Simulation summary

r2SCAN+U+rVV10 run on NaCu2O4 in I41/a, (112) surface finished: E_surf = 0.64 J/m^2
r2SCAN+rVV10 run on (010) LiGdHg10Se4S8 surface in No. 7 finished: E_surf = 0.35 J/m^2